Computed values

Q: What does GFN1-xTB (tight binding) give for ordered Si2.5Ge0.5N4 (Pm) (uniaxially strained by +0.75% along [100])?
A: The calculated band-gap energy is 4.92 eV.